The Ba_Hf-v_O associate in monoclinic hafnia (charge -1, spin 1/2, on the O site with 3 Hf at a mean 2.08 Å, about C1 symmetry, nucleus: O with 4 Hf at 2.14 to 2.29 Å, 2.14 Å from the atom with the most spin) was studied in PBEsol on HSE06 geometries, where its isotropic ¹⁷O hyperfine coupling a equals -25.3 MHz, its axial ¹⁷O hyperfine coupling b (A∥ = a + 2b) equals -2.16 MHz, its quadrupole coupling eQVzz/h of ¹⁷O equals -0.90 MHz and its net spin on the atom (in its Voronoi cell) equals 0.020 electrons. The Ca_Al-Si_Al associate in α-aluminum oxide (space group R-3c, no. 167) (charge -1, spin 1/2, about C1 symmetry, nucleus: O with 1 Si at 1.75 Å and 3 Al at 1.87 to 2.15 Å, 1.75 Å from the atom with the most spin) was studied in PBEsol on HSE06 geometries (remark: this charge is never the stable one), where its isotropic ¹⁷O hyperfine coupling a equals -120 MHz, its axial ¹⁷O hyperfine coupling b (A∥ = a + 2b) equals -7.58 MHz, its quadrupole coupling eQVzz/h of ¹⁷O equals -3.06 MHz and its net spin on the atom (in its Voronoi cell) equals 0.057 electrons. The point defect Pd_Zr in monoclinic zirconium dioxide (charge +2, spin 1, about C1 symmetry, nucleus: O with 1 Pd at 2.10 Å and 3 Zr at 2.20 to 2.53 Å, 3.13 Å from the atom with the most spin) was studied in r2SCAN on HSE06 geometries (remark: a lower, rearranged state exists; in a test radical the isotropic part was over 25% off the all-electron value), where its isotropic ¹⁷O hyperfine coupling a equals -6.89 MHz and its axial ¹⁷O hyperfine coupling b (A∥ = a + 2b) equals -5.18 MHz.